Computed values

Crystal & Space group & Theory & Cell volume per atom [Å³ per atom] \\
\hline
Pd$_4$AlSb & Pnma, orthorhombic & r²SCAN & 16.1 \\
ULa10S16 & #81 & r²SCAN & 24.8 \\